Calculated properties

Q: What does TASK on r2SCAN geometries give for GaAlAs2 (P-4m2) with C on 12.5% of the Ga sites (1.4×10²¹ cm⁻³) (ordered alloy, periodic array of neutral dopants, at the undoped r2SCAN lattice, no spin-orbit coupling) (remark: not checked against measurements; its carriers are neither clearly free nor bound)?
A: The total moment μ_tot per dopant is 0.71 μ_B, the site-projected magnetic moment of C is 0.12 μ_B and the magnetic moment on the nearest neighbors of C is 0.14 μ_B.

Task: estimate the dielectric-dependent range-separated hybrid r2SCAN result for free-standing 1T-SnSe2 monolayer with Pb at the Sn site (remark: a charge is only barely stable; such values missed their lab check).
Answer: E(2-/-) - E_VBM 2.28 eV, E_CBM - E(2-/-) 0.08 eV and CTL (-1/-2) w.r.t. vacuum -4.77 eV

Q: What does r2SCAN+rVV10 give for the band of the antisymmetric C-H stretch of CH3 bonded to N (2 modes per cell) at the reacting site before the step NMe2* + H* → HNMe2 (earlier: HNMe2 dissociates at a bond to H) on clean Rh(111) surface (1.0 nm² surface cell)?
A: The average length of the stretching bonds is 1.097 Å and the Cartesian spring constant between the bonded atoms along the internuclear axis is 28.7 eV/Å².

Q: What does r2SCAN with HSE06 band edges give for Ge on the Se site in Zn4SeS3 (space group P-43m) (alloy with an ordered atomic arrangement)?
A: The zero-phonon energy for hole capture at a centre of charge -1 is 1.71 eV, the lattice relaxation energy for hole capture by the -1 charge state is 0.41 eV, the average phonon energy for hole capture in charge state -1 is 24 meV, the lower bound on the Huang–Rhys factor S for hole capture in charge state -1 is 17.2, the classical barrier ΔE_b for non-radiative hole capture in the -1 charge state is 1.04 eV and the emission FWHM at 300 K for hole capture in charge state -1 is 0.35 eV.

Q: What does r2SCAN on r2SCAN+rVV10 geometries give for a Si atom (in SiH3; bonded to 3 H, and to O of the surface) of the adsorbed product of the step O-H* + SiH3(NiPr2) → O-SiH3* + HNiPr2 on hydroxylated monoclinic HfO2(-111), with 2.3 terminal OH, 2.3 bridging OH and 2.3 H2O per nm² (coverage 0.76 per nm²) (remark: the product may have lower forms)?
A: The Q_Bader of Si (ground state) is 2.79 e, the Bader charge of Si with the core hole (hole charge included) is 2.23 e and the Bader electrons gained by the adsorbate upon core-hole creation (overestimates the charge transfer) is 0.35.

Task: estimate the HSE06-D3(BJ)//r2SCAN+rVV10 with a ωB97M-V cluster correction result for the etch step (*O)SiF3 + HF(g) + H2O(g) → *OH + H2O(g) + SiF4(g) (HF breaking the last Si-O back bond, with H2O as the proton's relay; once the site has reacted with 2 HF) on α-quartz SiO2(10-10) with 7.6 vicinal silanols per nm² (1.31 nm² cell) (remark: r2SCAN+rVV10 missed its lab check on barriers; a higher saddle may lie on the way; a lower path may exist; the saddle covers only a later part of the step).
Answer: activation energy from the adsorbed state 1.38 eV and transition-state energy minus the sum of the isolated reactant energies 0.18 eV

Task: estimate the rev-vdW-DF2 with HSE06 band edges result for interstitial H in Ga3AlP4 (space group P-43m) (an ordered alloy, with the pure elements as reservoirs) (remark: a lower state may be missing; not checked against measurements).
Answer: formation energy with the Fermi level at midgap 1.53 eV and equilibrium charge state for a mid-gap Fermi level 1 e

Task: estimate the rev-vdW-DF2 result for Co at the coherent Cu(111)/bilayer h-BN interface (solute coverage 1 atom per 0.66 nm², 1:1 coincidence cell, 0° rotation, BN strained 0.7% and 0.7%) (remark: the same calculation in r2SCAN missed its lab check; an idealized interface, with no sites tried inside the BN).
Answer: Rice-Wang strengthening energy per solute atom (positive = strengthening, negative = embrittling), solute remaining on the Cu surface 0.02 eV